Calculated properties

Q: What does PBEsol + a Boltzmann size-effect model give for C49 titanium disilicide (Fuchs–Sondheimer p = 0, no grain-boundary scattering, averaged over orientations) (remark: not checked against measurements; its bulk resistivity comes from a calculation that missed its lab check)?
A: The 295 K resistivity of a square nanowire, 5 nm × 5 nm cross-section is 71.3 uOhm cm, the 295 K resistivity of a square nanowire, 10 nm × 10 nm cross-section is 45.2 uOhm cm, the 295 K resistivity of a square nanowire, 20 nm × 20 nm cross-section is 31.9 uOhm cm and the 295 K resistivity of a square nanowire, 50 nm × 50 nm cross-section is 23.9 uOhm cm.

Q: What does r2SCAN+rVV10 give for the C11b WSi2(110) / one sheet of graphene / C11b WSi2(110) junction (bottom to top, 4:13:4 surface-cell match, max strain 1.2%, close-packed rows of each layer rotated 16° then 16° from the layer below, zigzag rows for the sheet) (remark: an idealized interface; a lower structure may exist)?
A: The interlayer spacing (between the graphene and the upper WSi2) is 3.39 Å, the shortest C-Si distance (between the graphene and the upper WSi2) is 3.35 Å and the shortest C-W distance (between the graphene and the upper WSi2) is 3.43 Å.

Task: estimate the r²SCAN result for the Zr adatom on Si-terminated C49 ZrSi2(021) (ideal cut) (remark: this method missed its lab check on pure metals' adatoms; a lower form of the defect may exist; uses lower magnetic states in which it wasn't relaxed; another, rearranged cut of this plane is lower; this ideal face wouldn't be stable in equilibrium).
Answer: diffusion barrier E_m along [100] 1.37 eV and E_a of diffusion ∥ [100], formation energy included, stoichiometric crystal at 300 °C 3.36 eV

Q: What does r²SCAN give for orthorhombic CaInRh in Pnma (structure optimized with r2SCAN, axes chosen so that c > a > b)?
A: The ballistic conductance per unit area across the (111) plane is 0.528 ×10¹⁵ S/m².

Task: estimate the r²SCAN result for Pd on Hf's site in monoclinic HfO2 in P21/c (net spin 1 μB at charge +1 and 0 μB at charge 0) (remark: one charge would lose its carrier to a band; such values missed their lab check).
Answer: ħω_eff, charge state q = +1, along the +1/0 configuration coordinate 19 meV, E(q = 0, R_eq of q = +1) − E(q = 0, R_eq of q = 0) 0.73 eV, mean number of phonons emitted (Huang–Rhys factor) on relaxing in charge state 0 from the charge +1 geometry 19, ħω_eff, charge state q = 0, along the +1/0 configuration coordinate 28 meV and emission linewidth at 0 K for electron capture by the +1 charge state 0.47 eV

Task: estimate the r2SCAN+rVV10 result for an inhibitor layer of phenylphosphonic acid (bound by PhPO3H2 → PC6H6O3* + ½ H2) on Cu (111), bare (in-plane cell area 1.48 nm², areal density of 0.7 molecules/nm²).
Answer: fraction of the surface shadowed by the molecules' van der Waals spheres 0.31, diameter of the widest gap between adsorbed molecules 7.1 angstrom and average layer height above the surface, taken at the molecules' uppermost atoms 4.5 angstrom

Q: What does HSE06 give for nitrogen at the oxygen position neighboring carbon at the aluminum position in alpha-alumina in R3̄c (charge +1, spin 1/2, about C1 symmetry, nucleus: Al with 5 O at 1.76 to 2.06 Å and 1 N at 2.13 Å, 2.13 Å from the atom with the most spin) (remark: this charge is never the stable one; the isotropic part lacks core polarization)?
A: The smallest-magnitude principal value of the ²⁷Al hyperfine tensor is -9.49 MHz, the intermediate-magnitude principal value of the ²⁷Al hyperfine tensor is -11.1 MHz and the aluminum-27 A-tensor principal value with the largest magnitude is -11.2 MHz.

Task: estimate the ωB97X-D3(BJ) result for gaseous Ni(CO)3(PF3) (name: tricarbonyl(trifluorophosphine)nickel).
Answer: zero-point energy correction 0.943 eV

Task: estimate the PBEsol result for Si on Ru's site at the basal ⟨a⟩ edge dislocation in Ru in P63/mmc (Burgers vector 1/3⟨11-20⟩, line along ⟨1-100⟩, glide plane (0001), one defect per 9.3 Å of line).
Answer: distance between Si and its closest neighboring atom at the core 2.37 angstrom, Löwdin atomic charge of Si at the dislocation core -0.23 e, separation between the most favourable binding site and the centre of the dislocation core 1.1 angstrom and Voronoi excess volume of its most favourable core site before segregation -0.6 %

Q: What does r2SCAN+rVV10 give for a 4-layer stack of BN in Ab Ca Ab Ba stacking (bottom-up stacking notation, uppercase anions) (remark: not checked against measurements)?
A: The per-interface interlayer cohesive energy is 21.18 meV/Å^2, the change in electrostatic potential from the bottom vacuum to the top vacuum is 4.0 mV and the vertical 2D polarization (up is positive) is 0.035 pC/m.

Q: What does PBE0-D3(BJ)//ωB97X-D3(BJ) give for the reaction GeBr₂(g) → GeBr(g) + Br(g) (remark: not checked against measurements)?
A: The bond dissociation energy at 0 K is 3.46 eV.

Task: estimate the a collision-limit estimate on ωB97M-V//PBE0-D3(BJ) result for the gas-phase reaction Mo(acac)3 → Mo(acac)2 + acac (acac: acetylacetonato) (remark: not checked against measurements).
Answer: upper limit of log10 k∞ (k∞ in s⁻¹) at 200 °C -22.5, upper limit of log10 k∞ (k∞ in s⁻¹) at 300 °C -14.8 and upper limit of log10 k∞ (k∞ in s⁻¹) at 400 °C -9.4

Task: estimate the r²SCAN result for an O atom (bonded to 1 In, 1 Ga and 1 Zn; 3.67 Å from the defect) at an O vacancy holding two H (charge +2; as one H on metal and a hydroxyl; the missing O was bonded to 1 In, 1 Ga and 1 Zn; nearest metals Ga at 1.6 Å, Zn at 2.0 Å, Zn at 3.0 Å, In at 3.0 Å and In at 3.6 Å) in low-density amorphous InGaZnO₄ (5.24 g/cm³) (remark: such values missed their lab check; a learned potential made the glass).
Answer: ¹⁷O quadrupolar coupling constant C_Q 5.28 MHz and electric-field-gradient (EFG) asymmetry η 0.48

Q: What does r2SCAN on HSE06 geometries give for the cobalt interstitial in wurtzite gallium nitride in P6₃mc (charge +2, spin 3/2, about C3v symmetry, nucleus: Ga with 4 N at 1.90 to 2.02 Å and 1 Co at 2.58 Å, 2.58 Å from the atom with the most spin, mean of 3 alike) (remark: the isotropic part lacks core polarization; in a test radical the isotropic part was over 25% off the all-electron value)?
A: The Fermi contact term for ⁶⁹Ga is -6.36 MHz and the anisotropic part (A∥ − a_iso)/2 of the ⁶⁹Ga hyperfine interaction is 0.64 MHz.

Task: estimate the r2SCAN+rVV10 result for Pca2₁ Hf₀.₅Zr₀.₅O₂ with Lu on 6.25% and Ta on 6.25% of the cation sites (at zero stress, one Hf₁₄Zr₁₄Lu₂Ta₂O₆₄ SQS realization, spatially uniform switching, roles of polar and spacer layers exchanged) (remark: not checked against measurements).
Answer: energy difference between the reversed and initial states at fixed dopant positions -1.8 meV per formula unit and spontaneous polarization P_s (half the switched charge along c) 53.7 μC/cm²

Task: estimate the r2SCAN+rVV10 result for the reaction Zn* + 2 HCl(g) + pyridine(g) → Zn vacancy holding 2 H + ZnCl2(py)(g) (py = pyridine) at a top Zn atom (originally bonded to 3 O) on wurtzite-type ZnO(101̄0), clean surface (1.34 nm² supercell) (remark: not checked against measurements).
Answer: total reaction energy per atom removed -2.32 eV

Q: What does r2SCAN+rVV10 give for a surface C atom (bonded to 3 H, and to C of the adsorbate; 0.7 Å above the adsorbate-free surface's top heavy atom) beside reacted acetylacetone (enol) (turned into C6H11O2 (with CH3 from the slab, on Si)) on CH₃-functionalized a-SiO₂ with 4.1 Si-CH₃ sites per nm² (surface coverage 0.69 nm⁻²) (remark: one small patch, and a learned potential made the glass; other products may be lower)?
A: The bond length d(C-H) is 1.09 angstrom and the length of the C–C bond to the adsorbate is 1.50 angstrom.

Task: estimate the PBE0-D3(BJ)//ωB97X-D3(BJ) result for the gas-phase abstraction Ir(acac)(CO)2 + Cl → Ir(CH3C(O)CHC(CH2)O)(CO)2 + HCl (acac: acetylacetonate) (remark: the same calculation in ωB97M-V missed its lab check on activation energies).
Answer: activation enthalpy ΔH‡ at 298 K for the doublet pathway from isolated reactants -31.2 kJ/mol

Q: What does r2SCAN+rVV10 give for wurtzite GaN with Ca on 4.17% of the cation sites and Si on 4.17% of the cation sites (stress-free, one quasi-random Ga44Ca2Si2N48 cell, uniform polarization reversal through the layered hexagonal structure) (remark: not checked against measurements)?
A: The energy barrier to polarisation reversal, ΔE_b is 471.7 meV per formula unit, the energy difference between the reversed and initial states at fixed dopant positions is 1.8 meV per formula unit and the spontaneous polarization P_s (half the switched charge along c) is 133.1 μC/cm².

Task: estimate the rev-vdW-DF2 result for adsorbed Ta(CH₃O)₂(NH) on ε-TaN(101̄1) (N termination).
Answer: length of the Ta–N bond in the adsorbed state 2.04 angstrom

Task: estimate the TASK on r2SCAN geometries result for Si-substituted InAs (F-43m, As-site dopant fraction 6.25%, dopant concentration 1.1×10²¹ cm⁻³) (neutral dopants in a periodic supercell, lattice constants fixed at the undoped r2SCAN+rVV10 values, without SOC) (remark: not checked against measurements).
Answer: Fermi level depth below the valence band maximum (undoped host, rigid-band approximation, same hole concentration) 0.292 eV and D(E_F) for rigid bands of the pure host at matched hole density 6.1e+21 per eV per cm³

Task: estimate the ωB97M-V//ωB97X-D3(BJ) result for the gas-phase dissociation InH(OMe)⁺ → In(OMe) + H⁺ (remark: not checked against measurements).
Answer: dissociation energy at 0 K 7.37 eV

Task: estimate the rev-vdW-DF2//r2SCAN+rVV10 result for the removal of one surface atom as TiF4(g) on initially bare rutile TiO2(110), after adsorbing 3.5 HF per nm² (1.15 nm² cell) (remark: not checked against measurements; a rebuilt layer, which a real surface needn't reach; an upper bound; sensitive to the slab's thickness).
Answer: E_removal (easiest site found, any ligands from the surface) 4.22 eV

Task: estimate the r2SCAN+rVV10//rev-vdW-DF2 result for the reaction Sc(acac)3(g) + 6 Al(CH3CH(CH2)CH3)3(g) → Al3Sc(s) + 3 Al(CH3CH(CH2)CH3)2(acac)(g) + 6 CH3CH(CH3)CH3(g) + 6 CH3C(CH2)CH3(g) (acac: acetylacetonate) (remark: this method missed its lab check, putting depositions too far uphill).
Answer: ZPE-uncorrected reaction energy (electronic energies only) -2.02 eV, Gibbs reaction energy at 200 °C, all gases at 1 bar each -7.77 eV, Gibbs reaction energy at 300 °C, all gases at 1 bar each -8.91 eV and Gibbs reaction energy at 400 °C, all gases at 1 bar each -10.02 eV